DFT results

| compound | space group | system | theory | volume [Å³/atom] |
|---|---|---|---|---|
| ZnSiN2 | I-42d | at 4.5 GPa | r2SCAN meta-GGA | 10.0 |